Calculated properties

r²SCAN run on IrSc3 (space group Cmcm, #63) finished: nearest neighbours (Sc–Ir) = 2.68 Å
r²SCAN run on Ca2LaRuC4 (space group C2/m) finished: volume = 16.9 Å³/atom
r2SCAN+rVV10 run on Ba7Ga4As9 (space group Pmmn) finished: states at the Fermi level per eV per atom of its element (Ba 5d) = 0.005, states at the Fermi level per eV per atom of its element (Ga 4s) = 0.002, states at the Fermi level per eV per atom of its element (Ga 4p) = 0.013, states at the Fermi level per eV per atom of its element (As 4s) = 0.003, states at the Fermi level per eV per atom of its element (As 4p) = 0.056
r²SCAN run on AgGa6 (space group P4/mmm, #123) finished: states at the Fermi level per eV per atom of its element (Ag 4d) = 0.069, states at the Fermi level per eV per atom of its element (Ga 4s) = 0.097, states at the Fermi level per eV per atom of its element (Ga 4p) = 0.26
r²SCAN run on MgO6PtPu (space group P-31c, #163) finished: volume = 11.9 Å³/atom
r²SCAN run on Be5Co (space group F-43m, #216) finished: electrons outside the atoms per formula unit = 4.80
r²SCAN run on Ag4Sr (space group I4/mmm, #139) finished: shear modulus = 12.2 GPa, Young's modulus = 34.3 GPa, Poisson ratio = 0.40, density = 7.46 g/cm³, hydrostatic bulk modulus = 54.9 GPa, universal anisotropy index = 0.90
r2SCAN+U run on NiSb2F8 (space group C2/c) finished: net moment = 0.00 μB/atom
r²SCAN run on B6CaCo12 (space group R-3m, #166) finished: field gradient Vzz (Ca) = -0.43 ×10²¹ V/m², field gradient's asymmetry (Ca) = 0.00, quadrupole coupling size (Ca) = 0.421 MHz, highest NQR line (Ca) = 0.090 MHz, field gradient Vzz (B) = 0.73 ×10²¹ V/m², field gradient's asymmetry (B) = 0.57
r²SCAN run on AuPt2 (space group I4/mmm, #139) finished: reflectance (450 nm) = 64 %, reflectance (550 nm) = 69 %, reflectance (633 nm) = 73 %, reflectance (650 nm) = 73 %
r²SCAN run on Ag7AuF12 (space group Immm, #71) finished: electrons per atom (filled shells, Ag 4d) = 9.7, band centre from the Fermi level (filled shells, Ag 4d) = -2.02 eV, electrons per atom (filled shells, Au 5d) = 8.8, band centre from the Fermi level (filled shells, Au 5d) = -4.59 eV, electrons per atom (filled shells, F 2p) = 5.6, band centre from the Fermi level (filled shells, F 2p) = -4.51 eV
r²SCAN run on O6Si2Zr (space group C2/c, #15) finished: r2SCAN gap without the coupling = 5.59 eV
r2SCAN+rVV10 shifted to the HSE06 gap run on As2Te2Se (space group R-3m) finished: calculated onset above band gap = 0.21 eV, onset of direct absorption at 10 per μm = 1.25 eV, direct absorption at 589 nm = 79 per μm, efficiency of an ideal solar cell 0.5 μm thick by direct absorption = 23.4 %
r²SCAN run on AlGa3Y2 (space group Fmmm, #69) finished: reflectance (450 nm) = 45 %, reflectance (550 nm) = 43 %, reflectance (633 nm) = 49 %, reflectance (650 nm) = 50 %
r²SCAN run on HfMg5Sc4 (space group P4/mmm, #123) finished: field gradient Vzz (Hf) = 4.20 ×10²¹ V/m², field gradient's asymmetry (Hf) = 0.00, quadrupole coupling size (Hf) = 342 MHz, highest NQR line (Hf) = 73.3 MHz
r²SCAN run on AlGa3In (space group C2/m, #12) finished: electrons per atom (filled shells, In 5s) = 1.3, band centre from the Fermi level (filled shells, In 5s) = -4.28 eV, electrons per atom (filled shells, In 5p) = 1.4, band centre from the Fermi level (filled shells, In 5p) = -3.65 eV, electrons per atom (filled shells, Ga 4s) = 1.1, band centre from the Fermi level (filled shells, Ga 4s) = -5.90 eV